Simulation summary

r2SCAN+rVV10 predicts that one Y atom on free-standing monolayer 1H-MoTe2 with one Te vacancy in the upper face (remark: this method missed its lab check) has a binding energy (at its deepest site, against the free atom, positive if bound) of 5.93 eV, an energy relative to bulk Y (at its deepest site) of -1.59 eV and an energy relative to an adatom on the pristine sheet (at its deepest site) of -3.91 eV.
r2SCAN meta-GGA gives the Si_Ru–Si_Ru defect pair in Ru in P63/mmc (supercell of 96 sites, pair distance 3.82 Å, ideal sites 3.79 Å apart, 4 shared host neighbours) (remark: this method missed its lab check on indium's pairs in Cu and Ag; the interaction reaches far, so further shells and periodic images may matter) a binding energy (positive if they attract) of 0.006 eV.
PBEsol on rescaled r2SCAN geometries predicts that the Cu_Ni–O_Ni pair (with O off-center) in NiAl in Pm-3m (structure type: CsCl, supercell size: 108 sites) (remark: not checked against measurements; may include binding to the vacancy beside O) has a binding energy (of the most stable configuration found, positive if they attract) of 0.024 eV.
rev-vdW-DF2 on r2SCAN+rVV10 geometries gives one P atom on free-standing monolayer 1H-MoS2 with two S vacancies, one in each face and as close as they can be (remark: barely checked against measurements) a binding energy (at its deepest site, against the free atom, positive if bound) of 4.64 eV and an energy relative to an adatom on the pristine sheet (at its deepest site) of -3.69 eV.
RPBE on rescaled r2SCAN geometries gives the Mn-O pair (Mn on Co's site and interstitial O) in Co in Fm-3m (108-site supercell, 3.98 Å apart, sharing 1 host neighbour, O beside 6 Co, parallel moments) (remark: not checked against measurements) a binding energy (positive if they attract) of -0.032 eV.
HSE06-D3(BJ) on r2SCAN+rVV10 geometries gives one Se guest atom on a free-standing graphene sheet with a one-ring, six-atom pore whose 6 pore-edge carbons each hold one H (remark: barely checked against measurements) a binding energy (at its deepest site, against the free atom, positive if bound) of 0.90 eV.
r2SCAN meta-GGA gives the substitutional Si-Ti pair (both on Cu sites) in Cu in Fm-3m (supercell of 108 sites, pair distance 4.43 Å, ideal sites 4.37 Å apart, 2 shared host neighbours) (remark: this method missed its lab check on indium's pairs in Cu and Ag) a binding energy (positive if they attract) of 0.005 eV.
RPBE-D3(0) on r2SCAN+rVV10 geometries predicts that one F atom on free-standing graphene with a divacancy whose 4 rim atoms are replaced by O (remark: barely checked against measurements) has a binding energy (at its deepest site, against the free atom, positive if bound) of 2.97 eV, an energy relative to ½ F2 (at its deepest site) of -2.00 eV and an energy relative to an adatom on the pristine sheet (at its deepest site) of -1.44 eV.